Computed values

compound; space group; method; atomic volume [Å3/atom]
GeSiN2O; P2_1; r²SCAN; 12.8